r2SCAN+D4 gives tetragonal MoO5S (space group P4/n, tetragonal) a heat of formation of -1.7 eV atom⁻¹.
Boltzmann equation in r2SCAN gives rhombohedral Al4Si4C7 (space group R-3m, rhombohedral) (temperature: 300) an average lattice thermal conductivity at 300 K (r2SCAN) of 70.89 W/mK, a 300 K lattice thermal conductivity (LTC) in the lowest-κ direction from r2SCAN Boltzmann transport calculations of 45.03 W/mK, a κL anisotropy (max/min) at 300 K from the r²SCAN phonon BTE of 1.86, a mean phonon Γ/ω at 300 K (r2SCAN BTE) of 0.55 % and a fraction of the phonon thermal conductivity carried by interband tunneling at 300 K (r2SCAN BTE) of 0.57 %.
r2SCAN predicts that K2Na9LiAl2As6 (space group P1) has a compression modulus of 25 GPa.
r2SCAN predicts that tetragonal aluminium monoxycarbide (Al2CO) (space group I-42d, tetragonal) has a compression modulus of 167 GPa.
anisotropic Eliashberg theory in r2SCAN gives monoclinic PtNi3Si4 (space group P21/m, monoclinic) an anisotropic Eliashberg Tc (r2SCAN) of 0.0 K.
r2SCAN+rVV10 predicts that a (100) slab of tetragonal ordered CdSn0.5Si0.5As2 (space group I-4, tetragonal) has a surface energy of 0.8 J/m2.
r2SCAN gives cubic Cu3Mn (space group Pm-3m, cubic) a compression modulus of 136 GPa.
r2SCAN gives orthorhombic Na3OI (space group Pnma, orthorhombic) a D_calc of 3.05 g/cm³ and a cohesive energy Ec of 2.80 eV atom⁻¹.
r2SCAN, of the electrons alone, at long wavelengths predicts that brannerite-type MgV2O6 (space group C2/m) has a Δn of 0.381 and an optical refractive index of 2.162.
r2SCAN, from the optical spectrum gives orthorhombic W2YO6 (space group Pmc21, orthorhombic) a conduction-electron plasma energy of 2.67 eV.
HSE06 predicts that Bi2SeS2 (space group R-3m) has a calculated direct band gap of 1.56 eV.
Meep, on r2SCAN with the gap of HSE06 predicts that half-Heusler IrTiSb (space group F-43m, cubic) (gap: HSE06, wavelength: 248, period: 100, width: 30, height: 150) has a WGP ER (λ = 248 nm) of 37.6 dB and a wire grid polarizer transmission (248 nm) of 46 %.
r2SCAN+rVV10 predicts that trigonal Sc2NaS3 (space group P-3m1, trigonal) has a smallest principal plasma frequency ħω_p of 0.91 eV, a median-to-maximum ratio of the plasma frequencies along the three principal axes of 1, a flat-surface absorptance averaged over the solar spectrum of 66 %, a luminous transmittance in daylight (10 nm film) of 88 %, a plasmonic FOM (−Re ε/Im ε) at 633 nm of 0.00 and a spectral reflectance at 633 nm of 8 %.
r2SCAN+rVV10 gives KNaV2Mo2O12 (space group P1) a calculated VBM–CBM gap of 2.0 eV.
MPB, on r2SCAN with the gap of HSE06 gives rhombohedral IrScS3 (space group R-3, rhombohedral) a smallest centre-to-centre separation of a waveguide pair at λ = 1310 nm of 856 nm.
r2SCAN+rVV10 gives a (100) slab of pyrite-type magnesium ditelluride a surface energy of 0.4 J/m2.
r2SCAN gives a (10-12) slab of hexagonal AlV2Ti2C3 (space group P63/mmc, hexagonal) a workfunction of 3.8 eV.
LDA predicts that tetragonal InCu3 (space group I4/mmm, tetragonal) has a D_calc of 9.68 g/cm³, a signed distance to the hull of all other phases (positive above) of 44 meV atom⁻¹ and a N(EF) of 0.27 per eV per atom.
Boltzmann equation in PET-MAD, on a structure that the potential relaxed and DFT didn't gives rhombohedral PtRh3Y4SbTe3 (space group R3m, rhombohedral) (temperature: 300) a relative coherence contribution to the lattice thermal conductivity at 300 K (BTE, machine-learned potential) of 8.13 %, a relative weight of the four-phonon channel in the scattering of phonons that carry heat, from MLIP-based Boltzmann transport at 300 K of 7.5 %, a phonon mean free path at 50% cumulative lattice thermal conductivity at 300 K (BTE, machine-learning potential) of 19.9 nm, a phonon thermal conductivity along a at 300 K from the BTE with MLIP force constants of 1.93 W/mK, a MLIP-BTE κl ∥ b at 300 K of 1.93 W/mK and a lattice thermal conductivity along the c axis at 300 K (BTE, MLIP) of 2.36 W/mK.
r2SCAN predicts that cubic PbK4Ge3 (space group P-43n, cubic) has a net magnetization of 0.0 μB/atom.
r2SCAN predicts that orthorhombic RuY2B6 (space group Pbam, orthorhombic) has a D_calc of 5.92 g/cm³, a signed distance to the hull of all other phases (positive above) of -45 meV atom⁻¹, a cohesive energy Ec of 6.47 eV atom⁻¹ and a N(EF) of 0.09 per eV per atom.
r2SCAN gives monoclinic Mn3LiGe2Te6 (space group C2/m, monoclinic) a volume per atom of 25 A^3/atom.
perturbation theory (r2SCAN) gives rhombohedral ordered LiHf0.5Ti0.5IrGe0.5Si0.5 (space group R3m, rhombohedral) (temperature: 900, bands: hse06, carriers: holes, doping: 19) an ε∞ (AMSET input) of 16.0.
r2SCAN predicts that rhombohedral GaInSe3 (space group R3m, rhombohedral) has an electronic dielectric permittivity εel (r2SCAN meta-GGA) of 7.87.